First-principles data

We ran r²SCAN+rVV10 on EtSH adsorbed on bare rutile TiO2(110) (molecular adsorbate, areal density 0.87 nm⁻²) and found that its closest bonding distance of adsorbate S to surface Ti is 2.65 Å and its shortest H-bond distance r(H···O), adsorbate S-H donor is 2.23 Å.